DFT results

[HSE03+SOC] Pt3SnS8, Va_S^0 defect (site 2 of 4) in a sheet, 36 atoms per supercell: ionisation energy = 6.2 eV
[MACE-MPA-0 (machine-learned potential)] Sn2GaInBa3 in Imm2, #44: cell volume per atom = 37 Å³ per atom
[r2SCAN] LiYPo2 in R-3m: conduction-band effective mass = 0.42 mₑ
[BEEF-vdW] Ru6NbHf5 in Immm, #71 (remark: doubtful: it includes the strain energy of another functional's geometry): heat of formation = -0.7 eV per atom
[r2SCAN] ordered In0.25Al0.75As in P3m1, #156, Si_In defect, substituted fraction x = 1/4: calculated largest gap near EF = 1.220 eV, calculated energy separation between the highest filled and lowest empty states = 0.000 eV
[rVV10] W3NbSe5Te3 in P3m1, #156: density of states within about 0.4 eV of the Fermi energy = 0.274 states/eV per atom
[SG4] Al3PtHf3Ge2 in P-62m, #189, (10-10)-oriented surface, t_film = 11.7 Å (remark: doubtful: it includes the strain energy of another functional's geometry): specific surface energy = 1.6 J/m²
[SevenNet-l3i5 (machine-learned potential)] AlTi2 in P-62m, #189, Va_Al^0 defect, 36-atom supercell, Al-rich conditions: E_form = 2.4 eV
[AM05] Al3AgNi2 in P4/mmm, #123: density of states within about 0.4 eV of the Fermi energy = 0.322 states/eV per atom
[r2SCAN] GaSrBa2 in P4/mmm, #123: density of states within about 0.2 eV of the Fermi energy = 0.781 states/eV per atom, average vF = 3.454 10⁵ m/s
[HSE06] TaNi6Zn in P4/mmm, W substituting for Ta, 1 in 4: density of states within about 0.4 eV of the Fermi energy = 0.446 states/eV per atom
[PBEsol] TbLiSe2 in R-3m, #166, (10-10)-oriented surface, t_film = 3.5 Å: largest on-site spin moment = 5.829 μB
[HSE06] B2 AlNi in Pm-3m, #221, Ir_Al defect, substituted fraction x = 1/16: density of states within about 0.4 eV of the Fermi energy = 0.265 states/eV per atom
[HISS+SOC] IrBiS in Pca21: calculated band gap = 1.5 eV
[HSE06] Cu5CsSe3 in Pmma, #51, (100)-oriented surface, t_film = 19.8 Å: electron affinity = 3.9 eV
[PET-OMat-S (machine-learned potential)] Co2MoTi3 in Cmmm, #65: heat of formation = -0.3 eV per atom
[r2SCAN] In3MgBa in I-4m2, #119, (100)-oriented surface, t_film = 9.5 Å: vacuum work function = 3.5 eV
[PBEsol+DMFT] AlAu2Ti, film, in (110) orientation,, thickness of about 9 Å, with substitution of the outermost Al by In: calculated band gap = 0.0 eV
[r²SCAN+rVV10] CoRu5MoW in Amm2, #38, Pd_Co defect, substituted fraction x = 1/4: density of states within about 0.4 eV of the Fermi energy = 0.808 states/eV per atom
[HSE06] Pd9TaSb2 in P4/mmm, #123, Ta_Sb^0 defect, supercell size: 24 atoms, reference: pure elements (remark: doubtful: it includes the strain energy of another functional's geometry): E_form = 0.4 eV
[PET-OMat-S (machine-learned potential)] ordered Mg2In2.5Ga0.5 in P4/mmm, #123: arithmetic mean of the Voigt and Reuss shear moduli = 4.78 GPa, aggregate Young's modulus Y (VRH) = 13.75 GPa, elastic modulus C11 = 49.03 GPa, elastic modulus C12 = 29.83 GPa, elastic modulus C13 = 34.13 GPa, elastic modulus C33 = 46.29 GPa
[LDA] L10 IrV in P4/mmm, #123, (101)-oriented surface, t_film = 17.4 Å: density of states within about 0.2 eV of the Fermi energy = 0.717 states/eV per atom
[MACE-MPA-0 (machine-learned potential)] NiPdFe in P-6m2, #187: cell volume per atom = 13 Å³ per atom
[HSE06] Cs2N3Br in P4/mbm: cell volume per atom = 29 Å³ per atom
[r²SCAN-L] WV3C4 in Fmm2, #42: calculated band gap = 0.0 eV
[PET-OMat-S (machine-learned potential)] CoRu4Ta2Ti3 in P4mm, #99, (110)-oriented surface, t_film = 8.6 Å: specific surface energy = 2.2 J/m²
[PBEsol] TlSe-type InGaSe2 in I4/mcm, (100) surface, 12.2 Å film: density of states within about 0.2 eV of the Fermi energy = 0.165 states/eV per atom
[r2SCAN] LaAlGe2 in Cmcm, (001) surface, 4.7 Å film: calculated band gap = 0.0 eV
[HSE06] Zn2HgMgS4 in I-42m, #121, In_Hg defect, substituted fraction x = 1/4 (remark: doubtful: it includes the strain energy of another functional's geometry): energy of substitution = 0.5 eV
[r²SCAN+D3(BJ)] TaS2 in R-3m, #166, Br_S defect (site 2 of 2), substituted fraction x = 1/16: density of states within about 0.4 eV of the Fermi energy = 0.458 states/eV per atom
[PBEsol+D3] Al2GaPSb2 in P1, #1, Ge_Sb defect (site 2 of 4), substituted fraction x = 1/8 (remark: doubtful: it includes the strain energy of another functional's geometry): energy of substitution = 0.6 eV
[r²SCAN+D3(BJ)] AlZn2Ti5 in I4/mmm, #139, (100)-oriented surface, t_film = 5.9 Å: calculated band gap = 0.0 eV